Calculations on an O vacancy with added 2 H near the interface of amorphous SiO2 on amorphous InGaZnO4 (5.6 Å into the amorphous SiO2 from interface 1) with HSE06 hybrid DFT (remark: one site in one model; one charge is only metastable; this method missed its lab check) yield a transition level above valence band of amorphous InGaZnO4 (+2/+1) of 4.55 eV, a transition level above valence band of amorphous InGaZnO4 (+2/0) of 3.75 eV and a transition level above valence band of amorphous InGaZnO4 (+1/0) of 2.94 eV.